{"compound": "Pr2MgPdO6", "space_group": "P21/c, monoclinic", "method": "r2SCAN meta-GGA", "ρ [g/cm3]": 6.94, "decomposition energy (negative if stable) [meV atom⁻¹]": -70}
{"compound": "BeAl2C2", "space_group": "P63/mmc, hexagonal", "method": "r2SCAN meta-GGA", "ρ [g/cm3]": 2.85, "decomposition energy (negative if stable) [meV atom⁻¹]": 132, "cohesive energy [eV/atom]": 5.35}
{"compound": "Be2Si2AsP3", "space_group": "C2, monoclinic", "method": "r2SCAN meta-GGA", "ρ [g/cm3]": 2.92, "decomposition energy (negative if stable) [meV atom⁻¹]": 4, "cohesive energy [eV/atom]": 4.15}
{"compound": "Ti6ReOs4Bi", "space_group": "P4/mmm, tetragonal", "method": "r2SCAN meta-GGA", "ρ [g/cm3]": 12.37, "decomposition energy (negative if stable) [meV atom⁻¹]": 106, "cohesive energy [eV/atom]": 6.42, "density of states at the Fermi level [per eV per atom]": 0.35}
{"compound": "LaRu2Si2", "space_group": "I4/mmm, tetragonal", "method": "r2SCAN meta-GGA", "ρ [g/cm3]": 7.39, "decomposition energy (negative if stable) [meV atom⁻¹]": -106, "cohesive energy [eV/atom]": 6.11, "density of states at the Fermi level [per eV per atom]": 0.37}
{"compound": "ScSCl", "space_group": "Pmmn", "method": "r²SCAN+rVV10", "ρ [g/cm3]": 2.71, "decomposition energy (negative if stable) [meV atom⁻¹]": -2, "cohesive energy [eV/atom]": 5.20}
{"compound": "Mg16Hf15CrB64", "space_group": "P6/mmm, hexagonal", "system": "no spin", "method": "r2SCAN meta-GGA", "ρ [g/cm3]": 6.76, "cohesive energy [eV/atom]": 6.01, "density of states at the Fermi level [per eV per atom]": 0.123}
{"compound": "Mn8Fe8Si15", "space_group": "P1, triclinic", "system": "no spin", "method": "r2SCAN meta-GGA", "ρ [g/cm3]": 6.31, "cohesive energy [eV/atom]": 4.42, "density of states at the Fermi level [per eV per atom]": 0.915}
{"compound": "LaPd3O4", "space_group": "Pm-3n, cubic", "method": "r2SCAN meta-GGA", "ρ [g/cm3]": 8.38, "decomposition energy (negative if stable) [meV atom⁻¹]": 31, "cohesive energy [eV/atom]": 4.99, "density of states at the Fermi level [per eV per atom]": 0.39}
{"compound": "MgIn3As3Te", "space_group": "R3m, rhombohedral", "method": "r²SCAN+rVV10", "ρ [g/cm3]": 5.10, "decomposition energy (negative if stable) [meV atom⁻¹]": 64, "cohesive energy [eV/atom]": 3.14}
{"compound": "CaPd4Al", "space_group": "Cmmm, orthorhombic", "method": "r2SCAN meta-GGA", "ρ [g/cm3]": 7.76, "decomposition energy (negative if stable) [meV atom⁻¹]": 38, "cohesive energy [eV/atom]": 4.41, "density of states at the Fermi level [per eV per atom]": 0.37}
{"compound": "BaMo2O5F4", "space_group": "P21, monoclinic", "method": "r²SCAN+rVV10", "ρ [g/cm3]": 4.86, "decomposition energy (negative if stable) [meV atom⁻¹]": 37, "cohesive energy [eV/atom]": 5.42}
{"compound": "Li29MgZnO(CN2)15(NH2)", "space_group": "P1, triclinic", "method": "r²SCAN+rVV10", "ρ [g/cm3]": 1.65, "decomposition energy (negative if stable) [meV atom⁻¹]": 29, "cohesive energy [eV/atom]": 4.80}
{"compound": "CaLaAlTiO6", "space_group": "R3, rhombohedral", "method": "r2SCAN meta-GGA", "ρ [g/cm3]": 5.24, "decomposition energy (negative if stable) [meV atom⁻¹]": 8, "cohesive energy [eV/atom]": 6.66}
{"compound": "MgPt2Al2", "space_group": "P-3m1", "method": "r2SCAN meta-GGA", "ρ [g/cm3]": 9.36, "decomposition energy (negative if stable) [meV atom⁻¹]": 35, "cohesive energy [eV/atom]": 5.03, "density of states at the Fermi level [per eV per atom]": 0.31}
{"compound": "Cs3Y2I9", "space_group": "P63/mmc, hexagonal", "method": "r2SCAN meta-GGA", "ρ [g/cm3]": 4.21, "decomposition energy (negative if stable) [meV atom⁻¹]": -2, "cohesive energy [eV/atom]": 3.28}
{"compound": "Hf4Sb2Te3S8", "space_group": "P3, trigonal", "method": "r²SCAN+rVV10", "ρ [g/cm3]": 5.38, "decomposition energy (negative if stable) [meV atom⁻¹]": 59, "cohesive energy [eV/atom]": 5.05}
{"compound": "Ba2ZrSe2S2", "space_group": "Pbam, orthorhombic", "method": "r2SCAN meta-GGA", "ρ [g/cm3]": 4.65, "decomposition energy (negative if stable) [meV atom⁻¹]": 156, "cohesive energy [eV/atom]": 5.00}
{"compound": "Ac2MgHfSe6", "space_group": "P21/c", "method": "r²SCAN+rVV10", "ρ [g/cm3]": 7.05, "decomposition energy (negative if stable) [meV atom⁻¹]": -5, "cohesive energy [eV/atom]": 5.22}
{"compound": "Ag3PSe4", "space_group": "Pmn21, orthorhombic", "method": "r2SCAN meta-GGA", "ρ [g/cm3]": 5.71, "decomposition energy (negative if stable) [meV atom⁻¹]": 2, "cohesive energy [eV/atom]": 2.92}
{"compound": "La12Ce4OTe31", "space_group": "Cm, monoclinic", "method": "r2SCAN meta-GGA", "ρ [g/cm3]": 6.61, "cohesive energy [eV/atom]": 4.46}
{"compound": "Ba8Ca3HgSe4O24", "space_group": "Pm-3m", "method": "r2SCAN meta-GGA", "ρ [g/cm3]": 6.34, "decomposition energy (negative if stable) [meV atom⁻¹]": 41, "cohesive energy [eV/atom]": 4.73}
{"compound": "La4O4TeSe", "space_group": "P4/mmm, tetragonal", "method": "r2SCAN meta-GGA", "ρ [g/cm3]": 6.36, "decomposition energy (negative if stable) [meV atom⁻¹]": 6, "cohesive energy [eV/atom]": 6.53}
{"compound": "CsLaTe2", "space_group": "Pmmn, orthorhombic", "method": "r²SCAN+rVV10", "ρ [g/cm3]": 5.13, "decomposition energy (negative if stable) [meV atom⁻¹]": 63, "cohesive energy [eV/atom]": 4.20}
{"compound": "Sc2Hf6N9", "space_group": "P-31m, trigonal", "method": "r2SCAN meta-GGA", "ρ [g/cm3]": 10.34, "decomposition energy (negative if stable) [meV atom⁻¹]": 45, "cohesive energy [eV/atom]": 7.20, "density of states at the Fermi level [per eV per atom]": 0.21}
{"compound": "GaAsSe3", "space_group": "P3m1, trigonal", "method": "r²SCAN+rVV10", "ρ [g/cm3]": 5.20, "decomposition energy (negative if stable) [meV atom⁻¹]": 66, "cohesive energy [eV/atom]": 3.19}
{"compound": "Hf11Sn2N10", "space_group": "P63/mmc, hexagonal", "method": "r2SCAN meta-GGA", "ρ [g/cm3]": 12.92, "decomposition energy (negative if stable) [meV atom⁻¹]": 32, "cohesive energy [eV/atom]": 7.08, "density of states at the Fermi level [per eV per atom]": 0.16}
{"compound": "Cu3Te2Se", "space_group": "P-3m1, trigonal", "system": "no spin", "method": "r2SCAN meta-GGA", "ρ [g/cm3]": 6.37, "cohesive energy [eV/atom]": 3.25, "density of states at the Fermi level [per eV per atom]": 0.408}
{"compound": "LaTaOF6", "space_group": "P21, monoclinic", "method": "r2SCAN meta-GGA", "ρ [g/cm3]": 5.02, "decomposition energy (negative if stable) [meV atom⁻¹]": 47, "cohesive energy [eV/atom]": 6.08}
{"compound": "Mn8Co13Sb8", "space_group": "R3m, rhombohedral", "method": "r2SCAN meta-GGA", "ρ [g/cm3]": 8.83, "decomposition energy (negative if stable) [meV atom⁻¹]": 24, "cohesive energy [eV/atom]": 3.86, "density of states at the Fermi level [per eV per atom]": 0.28}
{"compound": "ScZrP2", "space_group": "P4/nmm, tetragonal", "method": "r²SCAN+rVV10", "ρ [g/cm3]": 4.45, "decomposition energy (negative if stable) [meV atom⁻¹]": 11, "cohesive energy [eV/atom]": 5.96, "density of states at the Fermi level [per eV per atom]": 0.27}
{"compound": "ThZrO4", "space_group": "C2/c", "method": "r2SCAN meta-GGA", "ρ [g/cm3]": 7.86, "decomposition energy (negative if stable) [meV atom⁻¹]": 46, "cohesive energy [eV/atom]": 7.75}